First-principles data

* Hf9S17 [P3m1]: r²SCAN (remark: the magnetic order is undecided) net spin moment 0.04 μ_B/atom
* KGaSb4 [Pnma]: r2SCAN+rVV10 net spin moment 0.00 μ_B/atom
* ZnBeSi2N4 [I-4]: HSE06+D3 net spin moment 0.00 μ_B/atom
* Ba4OF6 [P42/nmc]: r²SCAN net spin moment 0.00 μ_B/atom
* Pa2VS6 [P21/c]: r2SCAN+rVV10 net spin moment 0.33 μ_B/atom
* Y4ZnN3 [P63/mmc]: PBEsol (remark: the magnetic order is undecided) net spin moment 0.07 μ_B/atom
* SrIn2As2 [P63/mmc]: HSE06 net spin moment 0.00 μ_B/atom
* Ruddlesden-Popper Sr3Fe2O6 [I4/mmm]: HSE06 net spin moment 0.00 μ_B/atom